Simulation summary

formula  symmetry  case  functional  EA [eV]  measured
Cs2NaInCl6  Fm-3m  (110) surface, 7.4 Å film  PBEsol+D3  3.55  -
LiMgN  -  (101) film, about 12 Å thick, with Cu for the outermost Li  GGA-PBE  2.24  -
ordered In0.5Al0.5N  #156  (11-20) face, film thickness 5.0 Å  GGA-PBE  4.36  -
2H-WTe2  -  two-dimensional (2D) nanosheet, layer count 4  HSE06@PBE  3.39  -
SnSi5  #156  (11-20) face, hydrogen-terminated film, 6.0 Å thick  HSEsol  3.21  -
K4BePAs  #160  (11-20) face, film thickness 5.7 Å  LDA  0.75  -
ordered In0.5Ga0.5N  #26  (0 1 0) face, film thickness 17.5 Å  PBE+D3  4.58  -
cubic BAs  #216  (1 1 0) face, film thickness 20.4 Å  r²SCAN  4.72  -
2H-CuAlO2  -  (11-20) face, film thickness 4.3 Å  GGA-PBEsol  3.27  -
P-Cu2WS4  -  two-dimensional (2D) nanosheet, layer count 3  optB88-vdW  4.54  -
ZnWO4  -  (001) film, about 7 Å thick  GGA-PBEsol  5.43  -
CdBeSeTe  #156  (11-20) face, film thickness 6.2 Å  PBE0@PBE  3.17  -
AlSb  #216  (1 1 0) face, film thickness 17.4 Å  PBE+D4  4.26  electron affinity 3.65 eV (single crystal, (110) face, photoelectric threshold minus gap)
In2PSb  R3m  (11-20) surface, 6.7 Å film  LDA  4.68  -
ordered Hf0.5Ti0.5O2  #4  (1 0 0) face, film thickness 14.8 Å  PBE+U  4.59  -
α-quartz SiO2  -  (10-10) face, film thickness 10.0 Å  GGA-PBEsol  3.97  SiO2 (amorphous): electron affinity 0.9 eV (298 K)
ScInGaN3  #156  (11-20) face, film thickness 6.3 Å  RPBE  4.08  -
La2O2Se  #164  (11-20) face, film thickness 8.1 Å  GGA-PBEsol  1.99  -
Ga5P3As2  R3m  (11-20) surface, 7.8 Å film  revTPSS  4.11  -
berndtite (SnS2)  #164  two-dimensional (2D) nanosheet, layer count 4  r²SCAN+D3(BJ)  5.21  SnS2 (P-3m1): electron affinity 4.2 eV
PtS2  #164  two-dimensional (2D) nanosheet, layer number N = 1  HSE06  4.36  -
InScAl2O6  #14  (0 0 1) face, film thickness 5.1 Å  GGA-PBE  4.28  -
YNbO4  #13  (0 0 1) face, film thickness 5.3 Å  PBE0@PBE  2.04  -
Sn3S4Se2  #12  two-dimensional (2D) nanosheet, layer number N = 1  PBE+D3(BJ)  5.17  -